| compound | space group | case | functional | remark | result |
|---|---|---|---|---|---|
| TiB2 | P6/mmm, No. 191 | ruthenium interstitial migration | PBEsol on r2SCAN geometries | not checked against measurements | migration barrier within the (001) plane 0.28 eV; Em (3D) 1.81 eV |
| TiSi2 | Fddd | Co migration by the vacancy mechanism, on Ti's site, paired with a vacancy of Ti, axes a < b < c | optB86b-vdW on r2SCAN geometries | not checked against measurements; a structure wasn't relaxed in its final electronic state; an upper bound; activation energies built on it missed their lab check | migration energy along [011] 4.07 eV; Em (3D), upper bound 4.09 eV; E_saddle,max (solute hops) − E_min (solute–vacancy pair) 2.43 eV |
| fcc Al | - | fluorine interstitial migration, path: the lowest for long-range travel | DFT (PBEsol) | - | diffusion energy barrier 0.49 eV |
| MoSi2 | I4/mmm, No. 139 | copper diffusion via vacancies, on the Mo sublattice, in a pair with one Mo vacancy | RPBE on r2SCAN geometries | not checked against measurements; an upper bound; activation energies built on it missed their lab check | migration barrier within the (001) plane 5.84 eV; Em (3D), upper bound 6.39 eV; E_saddle,max (solute hops) − E_min (solute–vacancy pair) 2.37 eV |
| HfAl | Cmcm, No. 63 | aluminum self-interstitial | RPBE | the same calculation in r2SCAN missed its lab check on diffusion in compounds | migration energy along a 0.24 eV; sum of defect formation energy and migration barrier along a, stoichiometric crystal at 300 °C 3.29 eV; activation energy for migration along [010] 1.41 eV; activation energy Q for diffusion ∥ b, defect formation energy plus migration barrier, stoichiometric compound at 300 °C 4.46 eV; migration energy along the c axis 1.34 eV; Ea of diffusion along [001], formation energy included, stoichiometric material at 300 °C 4.40 eV |
| ZrSi | Cmcm, No. 63 | zirconium self-interstitial | r2SCAN meta-GGA | this method missed its lab check on diffusion in compounds; its lowest form is Zr on Si's site plus Si interstitial; a lower path may exist | migration energy along the c axis 1.29 eV; Ea of diffusion along [001], formation energy included, stoichiometric material at 300 °C 9.47 eV; migration barrier along the c axis relative to the lowest metastable state on the path 0.37 eV |
| rutile SnO2 | - | chlorine interstitial migration, path: the lowest for long-range travel along one line, charge +1 | HSE06 hybrid DFT | not checked against measurements | diffusion energy barrier 0.62 eV |
| InGaZnO4 | P2/m, No. 10 | iron interstitial migration, with its cations ordered, path: the lowest for long-range travel along one line, charge +3 | HSE06 hybrid DFT | not checked against measurements | diffusion energy barrier 1.18 eV; migration volume ΔVm = ∂Em/∂P 0.9 Å³ |
| zinc-blende GaAs | F-43m | B migration by the interstitial mechanism, path: the lowest for long-range travel, charge +1 | r2SCAN meta-GGA | - | diffusion energy barrier 0.75 eV |
| TaSi2 | P6_222, No. 180 | tungsten interstitial migration | r2SCAN meta-GGA | not checked against measurements | Em (3D) 1.15 eV; highest saddle-point energy along the W diffusion path relative to bulk W 6.89 eV |
| α-quartz SiO2 | - | palladium interstitial migration, path: the lowest for long-range travel along one line, charge +1 | r2SCAN meta-GGA | not checked against measurements | diffusion energy barrier 0.34 eV |
| Pt2Al3 | P-3m1, No. 164 | substitutional Pt on the Al sublattice paired with a single Al vacancy | r2SCAN meta-GGA | this method missed its lab check on diffusion in compounds; its lowest form is 2 × Al vacancy plus Pt interstitial | migration barrier in the basal plane 1.34 eV; basal-plane diffusion activation energy Q, E_f + Em, stoichiometric composition at 300 °C 5.43 eV; migration energy in the basal plane, referenced to the lowest-energy metastable state on the migration path 1.19 eV; transition-state energy for basal-plane migration, referenced to the unreconstructed defect 1.02 eV |
| diffusion of the Al self-interstitial along the Σ7 (321)[-111] symmetric tilt grain boundary in CsCl-type RuAl | - | - | RPBE | not checked against measurements; a path might leave an antisite behind; may depend on the cell's width | migration energy along [1-45] 2.14 eV |
| 3C-SiC | F-43m, No. 216 | nitrogen interstitial migration, path: the lowest for long-range travel, charge +1 | DFT (PBEsol) | a change of spin could lower the barrier; not checked against measurements | diffusion energy barrier 2.20 eV; migration volume ΔVm = ∂Em/∂P -1.6 Å³; biaxial strain sensitivity of the activation energy for migration, (001) plane, tension positive, signed minimum over orientations -49 meV/%; highest slope of migration energy vs. tensile biaxial strain in the (001) plane among hop orientations 185 meV/%; smallest signed change in migration barrier per unit tensile strain over all orientations, uniaxial stress along [110] -62 meV/%; maximum strain derivative of the migration barrier over orientations, uniaxial stress along [110] (tensile strain positive) 122 meV/% |
| the Ni adatom on Al/Ni-terminated D513 Ni2Al3(01-11) | - | ideal cut, lowest-energy termination | r2SCAN meta-GGA | this method missed its lab check on pure metals' adatoms; a lower form of the defect may exist; uses lower magnetic states in which it wasn't relaxed; this ideal face wouldn't be stable in equilibrium | migration energy along [100] 1.16 eV; diffusion activation energy Q = E_f + Em along [100], stoichiometric crystal at 300 °C 2.50 eV; barrier height for migration crosswise to [100] 1.76 eV; activation energy for diffusion perpendicular to [100] (formation + migration), stoichiometric crystal at 300 °C 3.09 eV |
| VN | P-6m2, No. 187 | cobalt interstitial migration | optB86b-vdW on r2SCAN geometries | not checked against measurements | Em (3D) 2.63 eV; highest saddle-point energy along the Co diffusion path relative to bulk Co 9.73 eV |
| Ta4N5 | I4/m, No. 87 | copper interstitial migration | optB86b-vdW on r2SCAN geometries | not checked against measurements; a lower path may be missing | migration energy along [001] 4.44 eV; Em (3D), upper bound 4.87 eV; highest saddle-point energy along the Cu diffusion path relative to bulk Cu 6.84 eV |
| NbN | P-6m2, No. 187 | tungsten interstitial migration | RPBE on r2SCAN geometries | not checked against measurements; a lower path may be missing | migration energy along [001] 2.43 eV; Em (3D) 2.80 eV; highest saddle-point energy along the W diffusion path relative to bulk W 13.90 eV |
| NiSi | Pnma | Si migration by the vacancy mechanism, self-diffusion, axes b < a < c | r2SCAN meta-GGA | not checked against measurements; activation energies built on it missed their lab check | migration energy along [010] 1.40 eV; Em (3D), upper bound 1.52 eV |
| rock-salt TiN | Fm-3m, No. 225 | migration of the Ag_Ti–V_Ti pair, path: the lowest for long-range travel | r2SCAN meta-GGA | not checked against measurements | diffusion energy barrier 3.35 eV |
| Si vacancy on the Si-terminated (0001) surface of R-3m CaSi2 | - | bulk-terminated, minimum-surface-energy termination | r2SCAN meta-GGA | this method missed its lab check on pure metals' adatoms; this ideal face wouldn't be stable in equilibrium | migration energy Em 0.41 eV; Ea of diffusion, formation energy included, stoichiometric crystal at 300 °C 1.49 eV |
| rock-salt MgO | - | migration of the C_O–V_O pair, path: the lowest for long-range travel, charge 0 | HSE06 hybrid DFT | a change of spin could lower the barrier; not checked against measurements | diffusion energy barrier 3.95 eV; migration volume ΔVm = ∂Em/∂P 8.9 Å³ |
| Al2Ti | Cmmm, No. 65 | titanium vacancy, with lattice parameters ordered a < b | RPBE | the same calculation in r2SCAN missed its lab check on diffusion in compounds; uses lower magnetic states in which it wasn't relaxed | migration energy along a 2.20 eV; sum of defect formation energy and migration barrier along a, stoichiometric crystal at 300 °C 3.45 eV; activation energy for migration along [010] 2.20 eV; activation energy Q for diffusion ∥ b, defect formation energy plus migration barrier, stoichiometric compound at 300 °C 3.46 eV |
| Ta5N6 | P6_3/mcm, No. 193 | aluminum interstitial migration | PBEsol on r2SCAN geometries | not checked against measurements; a lower path may be missing | migration barrier within the (001) plane 3.75 eV; Em (3D), upper bound 9.91 eV; highest saddle-point energy along the Al diffusion path relative to bulk Al 4.36 eV |
| Ti5Si3 | P63/mcm | Co migration by the interstitial mechanism | PBEsol on r2SCAN geometries | not checked against measurements | migration energy along [001] 0.46 eV; Em (3D), upper bound 2.32 eV; highest saddle-point energy along the Co diffusion path relative to bulk Co 0.82 eV |
| Lu adatom on Al/Lu-terminated C15 Al2Lu(110) | - | bulk-terminated, minimum-surface-energy termination | RPBE | the same calculation in r2SCAN missed its lab check on pure metals' adatoms; its lowest form is Lu on Al's site plus Al adatom; this ideal face wouldn't be stable in equilibrium | migration energy along [-110] 1.56 eV; diffusion activation energy Q = E_f + Em along [-110], stoichiometric crystal at 300 °C 1.94 eV; energy barrier for migration parallel to [-110] from the lowest metastable minimum on the path 1.30 eV |
| diffusion of the interstitial H in bulk CsCl-type RhAl | - | - | RPBE | not checked against measurements | energy barrier for migration 0.34 eV |
| CoSi2 | Fm-3m | W migration by the interstitial mechanism | optB86b-vdW on r2SCAN geometries | not checked against measurements | Em (3D) 2.99 eV; highest saddle-point energy along the W diffusion path relative to bulk W 3.84 eV |
| monoclinic Ga2O3 | - | boron interstitial migration, path: the lowest for long-range travel along one line, charge +3 | HSE06 hybrid DFT | not checked against measurements | diffusion energy barrier 1.20 eV |
| 2H-AlN | - | migration of the La_Al–V_Al pair, path: the lowest for long-range travel within one plane, charge -3 | r2SCAN meta-GGA | not checked against measurements | diffusion energy barrier 3.34 eV; migration volume ΔVm = ∂Em/∂P 1.7 Å³; biaxial strain sensitivity of the activation energy for migration, (001) plane, tension positive 97 meV/%; smallest signed change in migration barrier per unit tensile strain over all orientations, uniaxial stress along [100] -28 meV/%; maximum strain derivative of the migration barrier over orientations, uniaxial stress along [100] (tensile strain positive) 77 meV/% |
| the Si vacancy on Ir/Si-terminated MnP-type IrSi(010) | - | ideal cut | r2SCAN meta-GGA | this method missed its lab check on pure metals' adatoms; the perfect crystal would probably distort at 0 K; a lower path may exist; this ideal face wouldn't be stable in equilibrium; the crystal distorts easily, so it may depend on the cell | migration energy along [100] 1.31 eV; barrier height for migration crosswise to [100] 1.43 eV |
| Mo2N | I4_1/amd, No. 141 | cobalt diffusion via vacancies, on the Mo sublattice, in a pair with one Mo vacancy | optB86b-vdW on r2SCAN geometries | not checked against measurements; the host's order may not be its lowest; the perfect host can distort, which makes this less sure; a lower path may be missing; activation energies built on it missed their lab check | Em (3D) 2.36 eV; E_saddle,max (solute hops) − E_min (solute–vacancy pair) 1.14 eV |